Computed values

Calculations on C₁₀H₈Br₂Cl₂CuN₂ in #14 with r²SCAN+rVV10 yield a N 2p orbital occupancy per atom of 3.6, a mean energy of the filled nitrogen 2p states measured from the valence band edge of -5.87 eV, a H 1s orbital occupancy per atom of 0.7, a mean energy of the filled hydrogen 1s states measured from the valence band edge of -6.56 eV, a Cu 3d orbital occupancy per atom of 9.3 and a mean energy of the filled copper 3d states measured from the valence band edge of -2.46 eV.